First-principles data

CaB₂I₈ (P3̄m1); HSE06@PBE; computed E_gap: 2.28 eV
SrCaAsCl (Pmmm); rev-vdW-DF2; computed E_gap: 0.00 eV
HfTiN (Cmmm), -1.2% uniaxial strain along [010]; rev-vdW-DF2; computed E_gap: 0.00 eV
ordered Sn₀.₂Si₀.₈C (P3m1), +1.5% equibiaxial strain in (112̄0); B3LYP; computed E_gap: 2.01 eV